First-principles data

DFT (r2SCAN) predicts that the asymmetric 73° grain boundary (4 -1 -3)/(-2 1 15) in D023 Al3Zr has a largest interstitial void radius (void center to nearest nucleus) of 2.36 Å. DFT (r2SCAN) predicts that the Σ21 (4-21)[11-2] symmetric tilt grain boundary in CsCl-type RuAl has a largest interstitial void radius, measured to the nearest nucleus of 2.30 Å. DFT (r2SCAN) gives the Σ43 (335)[1-10] symmetric tilt grain boundary in rock-salt MgO a largest interstitial void radius, measured to the nearest nucleus of 2.07 Å. DFT (r2SCAN) predicts that the Σ83 (735)[11-2] symmetric tilt grain boundary in fluorite NiSi2 has a largest interstitial void radius, measured to the nearest nucleus of 2.44 Å.